Calculated properties

CaPd₂Zn₂ [#139] by r²SCAN -> average volume of calcium atoms by Bader partitioning 14.2 Å3, average volume of palladium atoms by Bader partitioning 21.7 Å3, average volume of zinc atoms by Bader partitioning 16.9 Å3
Y2MnGe3 [Pmm2] by r²SCAN -> average volume of yttrium atoms by Bader partitioning 16.6 Å3, average volume of manganese atoms by Bader partitioning 18.8 Å3, average volume of germanium atoms by Bader partitioning 24.5 Å3
AgCs₅O₂Te [#123] by r²SCAN+rVV10 -> theoretical lowest direct bandgap including spin-orbit interaction 1.27 eV
LaScSn [#129] by r²SCAN -> average partial charge on lanthanum by Bader partitioning 1.23 e, average partial charge on scandium by Bader partitioning 1.16 e, average partial charge on tin by Bader partitioning -2.39 e
C₁₄H₁₉NO₂ [#4] by HSE06 -> theoretical E_g 4.5 eV
BaN₈Np₃Sr₂ [#160], 237Np Mössbauer parameters by r²SCAN -> neptunium isomer shift referenced to NpAl₂ -45 mm/s
Na₄O₈TlY₃ [#166] by r²SCAN shifted to the HSE06 gap -> direct absorption onset at α = 1 μm⁻¹ 3.30 eV, theoretical absorption threshold measured from the band-gap energy 0.32 eV, direct absorption onset at α = 10 μm⁻¹ 4.01 eV, linear absorption coefficient (direct transitions, 589 nm) 0.00 per μm, ideal solar cell efficiency for a 0.5 μm thick absorber with direct absorption only 2.1 %
AgEu₂Ga₇ [#115], 151Eu Mössbauer parameters by r²SCAN -> europium isomer shift referenced to EuF₃ -10.5 mm/s, Mössbauer quadrupole coupling of europium -4.84 mm/s, zz component of the Eu electric-field-gradient tensor in its principal axis system -3.85 ×10²¹ V/m², EFG asymmetry parameter η at the Eu site 0.93